DFT results

Task: estimate the DFT-HSE06 result for trigonal SrCu2GeSe4 (P3_121, trigonal).
Answer: computed minimum direct band gap 1.69 eV

Task: estimate the r2SCAN+rVV10 result for orthorhombic beryllium tin arsenide (BeSnAs2) (Pna2_1, orthorhombic).
Answer: computed minimum direct band gap 0.91 eV